DFT results

[MACE-MPA-0 (machine-learned potential)] tetragonal CdSb2 (I4122), under biaxial strain of +1.5% in the (110) plane: ΔE vs. the undeformed cell = 2.702 meV/atom, average in-plane stress (tensile positive) = 0.828 GPa
[r2SCAN+rVV10] orthorhombic RuCoAl2 (Cmmm): electronic DOS in a window of about ±0.2 eV centered on the Fermi energy = 0.519 states/eV per atom